Compound & Theory & Valence offset (film less substrate) [eV] & Conduction offset (film less substrate) [eV] \\
\hline
F-43m GaAs(110) on Pm-3m KTaO3(110), fit 3 & r²SCAN+rVV10 with HSE06 band edges & 3.39 & 1.27 \\
hexagonal SrCuAs(10-10)/cubic InAs(100) heterojunction & r²SCAN+rVV10 with HSE06 band edges & 0.531 & 0.765 \\
cubic CaO(100)/cubic Ge(110) heterojunction, fit 2 & r²SCAN+rVV10 with HSE06 band edges & -2.56 & 2.08 \\
cubic antiperovskite Sr$_3$BiN(110)/trigonal BaMg$_2$P$_2$(0001) heterojunction & r²SCAN+rVV10 with HSE06 band edges & 0.963 & -0.0683 \\
P63/mmc GaS(0001) on P-6m2 InSe(0001) & r²SCAN+rVV10 with HSE06 band edges & -0.400 & 0.776 \\
orthorhombic AlInN$_2$(010) [wurtzite (10-10)]/tetragonal CaHCl(001) heterojunction & r²SCAN+rVV10 with HSE06 band edges & 1.37 & -1.03 \\
trigonal Si$_3$N$_4$(10-10)/tetragonal Ca$_4$Sb$_2$O(001) heterojunction & r²SCAN+rVV10 with HSE06 band edges & -2.36 & 2.42 \\
monoclinic Ga$_2$Se$_3$(010)/tetragonal BaSrTi$_2$O$_6$(100) [perovskite (110)] heterojunction & r²SCAN+rVV10 with HSE06 band edges & 2.85 & 1.60 \\
Fm-3m ThO2(111) on Fd-3m Si(111), fit 3 & r²SCAN+rVV10 with HSE06 band edges & -3.43 & 1.48 \\
tetragonal InGaP$_2$(112) [zincblende (110)]/hexagonal MoS$_2$(0001) heterojunction & r²SCAN+rVV10 with HSE06 band edges & 0.166 & 0.500 \\
layered hexagonal MgMoN$_2$(0001)/monoclinic ScAl$_3$N$_4$(010) [wurtzite (11-20)] heterojunction & r²SCAN+rVV10 with HSE06 band edges & 3.73 & -0.0299 \\
monoclinic Cu$_2$SnS$_3$(010)/cubic AlP(110) heterojunction & r²SCAN+rVV10 with HSE06 band edges & 1.02 & -0.646 \\
trigonal Mg$_3$Nb$_6$O$_{11}$(01-12)/cubic InP(110) heterojunction & r²SCAN+rVV10 with HSE06 band edges & 0.775 & 0.574 \\
trigonal InSiTe$_3$(0001)/cubic SrF$_2$(111) heterojunction & r²SCAN+rVV10 with HSE06 band edges & 3.77 & -4.43 \\
zircon-type CaCrO$_4$(100)/rhombohedral Ca$_2$PI(0001) heterojunction & r²SCAN+rVV10 with HSE06 band edges & -2.90 & -1.66 \\
cubic RbF(100)/cubic Si(110) heterojunction, fit 3 & r²SCAN+rVV10 with HSE06 band edges & -4.54 & 2.09 \\
rhombohedral B(11-20)/cubic BaSnO$_3$(110) heterojunction & r²SCAN+rVV10 with HSE06 band edges & 3.18 & 2.65 \\
emplectite BiCuS$_2$(001)/cubic GaAs(100) heterojunction & r²SCAN+rVV10 with HSE06 band edges & -1.21 & -1.31 \\
orthorhombic SrSnO$_3$(010)/tetragonal Sr$_2$TiO$_4$(001) heterojunction & r²SCAN+rVV10 with HSE06 band edges & 0.0479 & 0.0871 \\
tetragonal LaOF(100)/monoclinic TaON(111) heterojunction & r²SCAN+rVV10 with HSE06 band edges & -1.34 & 1.97 \\
hexagonal KSnAs(10-10)/cubic ZnTe(110) heterojunction & r²SCAN+rVV10 with HSE06 band edges & 1.55 & 0.382 \\
rhombohedral RbIO$_3$(11-20)/cubic SiC$_2$N$_4$(100) heterojunction & r²SCAN+rVV10 with HSE06 band edges & -0.594 & -2.57 \\
orthorhombic Bi$_2$TeO$_5$(100)/cubic GaAs(100) heterojunction, fit 2 & r²SCAN+rVV10 with HSE06 band edges & -2.38 & -0.603 \\
Fm-3m BaTe(100) on P2/c ScNbO4(110), fit 2 & r²SCAN+rVV10 with HSE06 band edges & 3.12 & 0.0230 \\